Simulation summary

monoclinic RhPtPd₄ (C2/m, monoclinic), (0 0 1) slab, t_film = 12.6 Å by r2SCAN meta-GGA → average nearest-neighbor distance 2.661 Å, film thickness t from the outermost nuclear positions 11.95 Å, smallest interatomic separation 2.626 Å
monoclinic Sc₆As₂S (C2/m, monoclinic) by HSE06 hybrid DFT → cell volume per atom 20.3 Å3/atom